- SrPd6As4 [P-6m2]: r2SCAN density 8.96 g/cm³, energy above competing phases 51 meV/atom, cohesive energy 3.99 eV/atom, states at Fermi level 0.51 per eV per atom
- ZnRu<sub>15</sub>C<sub>64</sub>O<sub>64</sub> [C2/m]: HSE06 computed band gap with spin-orbit coupling 2.80 eV
- manganochromite (manganese(II) chromite), (310) surface: r2SCAN+rVV10 semilocal ionisation energy 4.96 eV, semilocal electron affinity 2.80 eV
- Ti<sub>11</sub>O<sub>18</sub> [P1], (02-1) surface: r2SCAN surface energy 1.22 J/m2
- cubic strontium titanium trioxide: G0W0 with spin-orbit coupling computed band gap 3.61 eV; vs experimental value: band gap 3.25 eV (perovskite, indirect)
- rock-salt yttrium monosulphide, (100) surface: r2SCAN work function 2.25 eV
- CoGa<sub>4</sub>Al [I4/mcm]: r2SCAN volume 15.3 Å³/atom
- Ba<sub>3</sub>Ta<sub>2</sub>O<sub>8</sub> [R-3m], (11-23) surface: r2SCAN surface energy 0.64 J/m2